DFT results

Within r²SCAN+rVV10 with HSE06 band edges, an I41/amd ScPO4(110)/C2/c Nb2O5(100) heterostructure, fit 2 is found to have a valence band discontinuity ΔE_v (positive if higher in ScPO4) of -0.709 eV and a conduction band discontinuity ΔE_c (positive if higher in ScPO4) of 1.89 eV. Fm-3m Co(110) covered by P21/m Ta2Se3(10-1) was studied in r²SCAN+rVV10, where its W_sep equals 1.55 J/m^2, its shortest interatomic distance across the interface equals 2.34 Å and its contact potential difference equals -0.00454 eV. P21/c Bi2O3(010) on F-43m BeSe(100) was studied in r²SCAN+rVV10, where its W_sep equals 1.13 J/m^2, its shortest interatomic distance across the interface equals 1.49 Å and its dipole-induced potential shift at the interface equals -1.44 eV. Within r²SCAN+rVV10, Pnma Ca2Sn(100) covered by Pm-3m Ni3Si(100) is found to have a shortest interatomic distance across the interface of 2.43 Å and a dipole-induced potential shift at the interface of 2.89 eV. Within r²SCAN+rVV10, Fm-3m YN(100) covered by Fd-3m Ge(100) is found to have a W_sep of 1.06 J/m^2, a shortest interatomic distance across the interface of 1.99 Å and a dipole-induced potential shift at the interface of 1.86 eV. Within r²SCAN+rVV10 with HSE06 band edges, a F-43m GaN(111)A/Pmc21 AlInN2(010) [wurtzite (10-10)] heterostructure is found to have a valence band discontinuity ΔE_v (positive if higher in GaN) of -0.112 eV and a conduction band discontinuity ΔE_c (positive if higher in GaN) of 0.377 eV. Fd-3m Si(110) on I-42d AgAlTe2(101) was studied in r²SCAN+rVV10 with HSE06 band edges, where its valence band discontinuity ΔE_v (positive if higher in Si) equals -0.0539 eV and its conduction band discontinuity ΔE_c (positive if higher in Si) equals -0.900 eV. Within DFT (r2SCAN), CaLa5Se8 (I-4, No. 82) (remark: the crystal is unstable) is found to have an exothermicity of the reaction with Mg(s) of 0.35 eV per Mg atom. Si0.6875Ge0.3125/Si0.40625Ge0.59375 on Si(001) was studied in HSE06 + SOC, where its conduction band discontinuity ΔE_c (positive if higher in Si0.40625Ge0.59375) equals 0.110 eV, its valence band discontinuity ΔE_v (positive if higher in Si0.6875Ge0.3125) equals -0.293 eV, its calculated band gap of Si0.6875Ge0.3125 equals 0.896 eV and its calculated band gap of Si0.40625Ge0.59375 equals 0.713 eV. Within DFT (r2SCAN), monoclinic CoGe (C2/m) is found to have a compression modulus of 169 GPa. a Fm-3m Pd(111)/Pnma ScAlO3(100) stack was studied in r²SCAN+rVV10 with HSE06 band edges (remark: this method failed a lab check: a barrier's change between two metals on one substrate), where its Schottky barrier height for electrons equals 2.97 eV and its Schottky barrier height for holes equals 3.56 eV. Within r²SCAN+rVV10 with HSE06 band edges, a Pbcm PbO(100)/Cmc21 Si2N2O(100) heterostructure is found to have a valence band discontinuity ΔE_v (positive if higher in PbO) of 1.62 eV and a conduction band discontinuity ΔE_c (positive if higher in PbO) of -2.13 eV. Within r²SCAN+rVV10 with HSE06 band edges, a GeS/PbI2 van der Waals heterostructure (remark: this method failed a lab check: barrier for holes) is found to have a valence band discontinuity ΔE_v (positive if higher in PbI2) of -1.32 eV. P6/mmm HfB2(10-11) covered by I41/amd Sn(100) was studied in r²SCAN+rVV10, where its W_sep equals 1.91 J/m^2, its shortest interatomic distance across the interface equals 2.30 Å and its contact potential difference equals -0.322 eV. Within r²SCAN+rVV10, Cmc21 BaMgF4(010) covered by Fm-3m Cu(110) is found to have a shortest interatomic distance across the interface of 2.16 Å and a dipole-induced potential shift at the interface of 0.926 eV. Within r²SCAN+rVV10, P-3m1 CaZn2P2(0001) covered by P-3m1 ZrTe2(0001) is found to have a shortest interatomic distance across the interface of 2.79 Å and a dipole-induced potential shift at the interface of 0.216 eV.